First-principles data

1. C on O's site with added H near the interface of amorphous Al2O3 on bixbyite In2O3(001), 0.4 Å into the amorphous Al2O3 from interface 1: HISS (remark: one site in one model; a metastable level in HSE06; the defect moves or rebonds away from this site; includes a wider rearrangement of the stack; the same calculation in HSE06 missed its lab check) position of the +4/+3 defect level above the bixbyite In2O3 valence band maximum 2.50 eV